formula & symmetry & system & theory & volume [Å³/atom] \\
\hline
Tl2Ge2Cl3Br3 & P-4m2 & 1.5 GPa & PET-OMat-S (machine-learned potential) & 30 \\
Zn3CdTe4 & P3m1 & - & WC & 29 \\
Ga2PAs & P3m1 & - & r2SCAN+D4 & 21 \\
In4GaSb5 & R3m & at 1.5 GPa & PET-OMat-S (machine-learned potential) & 34 \\